Computed values

| crystal | space group | theory | result |
|---|---|---|---|
| trigonal LaHf2N3 | P-3m1, no. 164 | DFT (r2SCAN) | Fermi-level density of states 0.23 per eV per atom |
| monoclinic C4H8N2O3 | P21, no. 4 | r²SCAN+rVV10 | bulk modulus B0 28 GPa |